Computed values

According to r2SCAN, Zr on Hf's site next to interstitial Li in monoclinic HfO2 (space group P21/c) (remark: some electrons of Zr_Hf–Li_i(-1) may be the host's own; some electrons of Li_i(-1) may be the host's own) has a binding energy (positive if they attract) (Zr_Hf(0) + Li_i(-1) → Zr_Hf–Li_i(-1)) of 0.33 eV.